Computed values

According to r2SCAN + SOC, Zn<sub>3</sub>Ga<sub>2</sub>Se<sub>6</sub> (space group R3, rhombohedral) has a spin splitting ΔE<sub>VB</sub> of 13 meV, an α (VB spin splitting) of 0.23 eV Å and a spin splitting of the conduction band of 0.00 meV.
According to r2SCAN + SOC, TeSe (space group P1, triclinic) has a spin splitting ΔE<sub>VB</sub> of 220 meV and a spin splitting of the conduction band of 20 meV.
At the r2SCAN + SOC level, Ca<sub>4</sub>Ta<sub>2</sub>O<sub>9</sub> (space group Pbcn, orthorhombic) shows a spin splitting ΔE<sub>VB</sub> of 0.00 meV, an α (VB spin splitting) of 0.00 eV Å, a spin splitting of the conduction band of 0.00 meV and a CB spin-splitting coefficient α of 0.00 eV Å.
At the r2SCAN + SOC level, Li<sub>2</sub>ZnN<sub>2</sub>H<sub>2</sub> (space group Pbcn, orthorhombic) shows a spin splitting ΔE<sub>VB</sub> of 0.00 meV, an α (VB spin splitting) of 0.00 eV Å, a spin splitting of the conduction band of 0.00 meV and a CB spin-splitting coefficient α of 0.00 eV Å.